Computed values

According to hybrid DFT (HSE06), AlB2-type TiB2 (P6/mmm) (+1.2% biaxial strain in the (10-10) plane) has a theoretical band gap of 0.0 eV. As measured, unstrained TiB2 (P6/mmm) has a band gap of 0 eV (a metal, no gap).

At the DFT (r2SCAN) level, RhV₂C (P6₃/mmc) shows a theoretical band gap of 0.0 eV.